crystal & symmetry & case & method & result \\
\hline
AgNSiO & Cmcm & - & r2SCAN+rVV10 & V/N 16.2 Å³ per atom \\
Pb$_2$CdSnSe$_4$ & R$\bar{3}$m & - & DFT-r2SCAN & direction-averaged hole mass m$_h$ (harmonic mean) 0.261 m_0; G$_{Hill}$ 23.83 GPa; Young's modulus (Voigt–Reuss–Hill average) 62.62 GPa; elastic stiffness constant C$_{11}$ 84.57 GPa; elastic stiffness constant C$_{12}$ 41.42 GPa \\
ZrTiSnS$_6$ & P3m1 & - & r2SCAN+rVV10 & calculated minimum vertical band gap 0.803 eV \\
W$_2$FeB$_2$ & P4/mbm & uniaxial strain ε = +1% along [001] & DFT-PBEsol & mean ε$_{trans}$ -0.350 % \\